DFT results

Calculations on a substitutional B impurity at the C site (B_C) in cubic TaC (substitution level 1/16) with DFT-PBEsol (remark: doubtful) yield an energy of substitution of 0.18 eV.
Calculations on N substituting for O in MgO (space group Fm-3m) (1 in 27) with SevenNet-l3i5 (machine-learned potential) yield an energy of substitution of 5.18 eV.
With DFT-PBE, we obtain for Cl at a substitutional site (Cl_Se) in Se (space group Pbam) (substitution level 1/32) an energy of substitution of -0.06 eV.
With PBE+D3(BJ), we obtain for a substitutional N impurity at the Se site (N_Se) (site 3 of 3) in Mo2Se3Te (space group P3m1) ((0001)-oriented, in-plane biaxial strain of -1.5%, 1 of 12 sites doped) an energy of substitution of 1.23 eV.
Calculations on a substitutional Y impurity at the Zr site (Y_Zr) in cubic Laves phase ZrNi2 (substitution level 1/8) with DFT-PBE yield an energy of substitution of 0.13 eV.
With DFT-r2SCAN, we obtain for Si substituting for Ir in Zr2Ir (space group I4/mcm) (1 in 8) an energy of substitution of 0.44 eV.
Calculations on a substitutional O impurity at the N site (O_N) (site 6 of 6) in In5AlN6 (space group P3m1) (substitution level 1/18) with SevenNet-0 (machine-learned potential) yield an energy of substitution of -2.58 eV.
Calculations on a substitutional Ti impurity at the Lu site (Ti_Lu) in LuCoMnSi2 (space group I-4m2) (substitution level 1/5) with DFT-PBE yield an energy of substitution of 1.18 eV.